Task: estimate the optB88-vdW//rev-vdW-DF2 result for the (CH3)3CNH2* → CH3C(CH2)(CH3)NH2* + H* step on the (111) facet of Ir precovered with 1.9 hfac per nm² (1.61 nm² cell, hfac: hexafluoroacetylacetonate) (remark: the same calculation in rev-vdW-DF2 missed its lab check on clean surfaces' barriers; any barrier to entering the layer is left out).
Answer: energy of the transition state relative to the gas-phase reactant -1.39 eV

Q: What does RPBE//rev-vdW-DF2 give for the Rh(111) surface step (CH3)3CNH2(a) → CH3C(CH2)(CH3)NH2(a) + H(a) (1.9 MeCp/nm² preadsorbed) (1.57 nm² cell) (remark: any barrier to entering the layer is left out)?
A: The energy of the transition state relative to the gas-phase reactant is 1.32 eV.

Q: What does optB88-vdW//rev-vdW-DF2 give for the bond-breaking step H2O* → OH* + hydrogen adatom on molybdenum (110) with a preadsorbed CO density of 12.5 nm⁻² (1.12 nm² cell) (remark: the same calculation in rev-vdW-DF2 missed its lab check on clean surfaces' barriers; any barrier to entering the layer is left out)?
A: The energy of the transition state relative to the gas-phase reactant is 0.40 eV.

Task: estimate the r²SCAN+rVV10//rev-vdW-DF2 result for Si2H6* dissociation to SiH3SiH2* + H* on Si/Ru(10-15) with 5.9 Si atoms/nm² (1.35 nm² cell) (remark: the same calculation in rev-vdW-DF2 missed its lab check on clean surfaces' barriers).
Answer: energy of the transition state relative to the gas-phase reactant -3.80 eV

Task: estimate the rev-vdW-DF2 result for the surface reaction RhCl(CO)2* → Rh(CO)2* + Cl* on RhAl (110), Al/Rh-terminated, carrying 5.9 Cl per nm² beforehand (1.01 nm² cell) (remark: this method missed its lab check on clean surfaces' barriers; the saddle has no imaginary mode on a rigid slab; the top lies below the separated reactants or products).
Answer: energy of the transition state relative to the gas-phase reactant -2.15 eV